Simulation summary

MoTa₅Si₂ (space group P4̄m2, #115) by DFT-PBEsol → formation energy per atom -0.3 eV per atom
Sc₂BaB₂O₇ (space group Cmcm, #63) by DFT-r2SCAN → formation energy per atom -3.2 eV per atom
Al₅CuNi₂ (space group Imm2, #44) by r2SCAN+rVV10 → formation energy per atom -0.3 eV per atom
WNiCoCu (space group F-43m) by DFT-HSE06 (remark: doubtful: it includes the strain energy of another functional's geometry) → formation energy per atom 0.2 eV per atom
HgMn₅S₄Se₂ (space group P3m1, #156) by SevenNet-0 (machine-learned potential) → formation energy per atom -0.4 eV per atom
AlKSeTe (space group P222₁, #17) by PBEsol+D3(BJ) (remark: doubtful: it includes the strain energy of another functional's geometry) → formation energy per atom -0.8 eV per atom
HgLi₂SiSe₄ (space group I4̄2m, #121) by DFT-HSE06 → formation energy per atom -0.8 eV per atom
Tl₄HgP₄Te (space group R3m, #160) by DFT (LDA) → formation energy per atom 0.2 eV per atom
SbGa2NAs2 (space group Imm2) by PBEsol+D3(BJ) (remark: doubtful: it includes the strain energy of another functional's geometry) → formation energy per atom 0.1 eV per atom
TaIr3 (space group R-3m) by DFT-r2SCAN → formation energy per atom -0.7 eV per atom
NiSe₂ (space group P3̄m1, #164) by DFT-r2SCAN (remark: doubtful: it includes the strain energy of another functional's geometry) → formation energy per atom -0.3 eV per atom [measured: NiSe2 (Pa-3): formation enthalpy -26 kcal/mol (298 K)]
Sn₂MoZrS₈ (space group C2/m, #12) by DFT-PBEsol → formation energy per atom -0.7 eV per atom
Sc5HfAg4 (space group P4/mmm) by DFT-r2SCAN → formation energy per atom -0.2 eV per atom
Bi₄Ag₂Au (space group C2/m, #12) by DFT-HSE06 → formation energy per atom 0.0 eV per atom
BeCu2SnS4 (space group I-42m) by mBEEF (remark: doubtful: it includes the strain energy of another functional's geometry) → formation energy per atom -0.5 eV per atom
Sn₂Ru₂Sr (space group I4/mmm, #139) by MACE-MPA-0 (machine-learned potential) → formation energy per atom -0.2 eV per atom